Task: estimate the Boltzmann equation in the hybrid HSE06 result for YCuO2 (P-6m2, no. 187) (temperature: 300).
Answer: κl,avg (HSE06, T = 300 K) 12.8 W/m·K, lattice thermal conductivity along the least conductive direction at 300 K (BTE, HSE06) 9.87 W/m·K, κph anisotropy ratio (max/min, 300 K, HSE06-BTE) 1.89, average phonon linewidth as a percentage of frequency at 300 K from a BTE calculation at the HSE06 level 3.41 % and relative coherence contribution to the lattice thermal conductivity at 300 K (BTE, HSE06) 1.31 %

Q: What does r²SCAN give for CsHo2Te3 (P-6m2, no. 187) (remark: 4f moments left out; the magnetic order is undecided)?
A: The net spin moment is 0.04 Bohr magnetons per atom.

Task: estimate the Boltzmann equation in PET-OMat, on a structure that the potential relaxed and DFT didn't result for NaFe2AuO4 (P-3m1, no. 164) (temperature: 300, grain: 50).
Answer: Tr(κL)/3 at 300 K (BTE, ML interatomic potential) 9.57 W/m·K, maximum directional lattice thermal conductivity κ_lat at T = 300 K (BTE with MLIP force constants) 12.23 W/m·K, κL along the lowest-κ direction at 300 K (MLIP, BTE) 4.26 W/m·K, ratio of maximum to minimum directional lattice thermal conductivity at 300 K from the Boltzmann transport equation with a machine learning interatomic potential 2.87, average isotopically pure lattice thermal conductivity at 300 K (BTE, machine-learning potential) 9.59 W/m·K and phonon ⟨Γ/ω⟩ at 300 K (MLIP, BTE) 1.96 %

Task: estimate the r²SCAN result for KLuMg6S8 (Fm-3m).
Answer: crystallographic density Dx 3.28 g cm⁻³, decomposition energy (negative if stable) 120 meV per atom and cohesive energy 4.11 eV atom⁻¹

Task: estimate the HSE result for spinel MgRh2O4 (temperature: 300).
Answer: lattice thermal conductivity along the c axis at 300 K (BTE, HSE06) 69.92 W/m·K

Task: estimate the HSE result for CuAuGa2Te4 (Pc, no. 7).
Answer: computed lowest direct bandgap 0.93 eV, crystallographic density Dx 6.56 g cm⁻³ and decomposition energy (negative if stable) 13 meV per atom

Task: estimate the r2SCAN+rVV10 result for the LiAgTe6 (1-11) surface (P1, no. 1).
Answer: surface energy σ 0.35 J m⁻²

Task: estimate the the Boltzmann equation for a metal (r2SCAN, scaled by Ziman's formula, with PBEsol's spin-orbit correction) result for TiW2C3 (P6_3/mmc, no. 194) (spin-orbit: if heavy).
Answer: phonon-limited resistivity at 77 K from the Ziman formula (r2SCAN, including any spin-orbit correction) 2.16 micro-ohm cm

Q: What does r2SCAN+U give for BeV2O4 (P2_1/c, no. 14) (remark: the crystal is unstable)?
A: The −ΔE_rxn with H2O(s) is 0.27 eV per molecule.

Q: What does HSE06+D3 give for ordered Mg0.5Cd0.5Cl2 (R-3m, no. 166)?
A: The E_f is -1.70 eV atom⁻¹.

Q: What does strained cells' stresses (r2SCAN) give for InSbTe (Pnma, no. 62) (temperature: 600, bands: hse06, carriers: electrons, doping: 19)?
A: The longitudinal modulus used as AMSET input is 39 GPa.

Task: estimate the r²SCAN result for CaAl2SiS6 (P4/ncc, no. 130).
Answer: bulk modulus B 31 GPa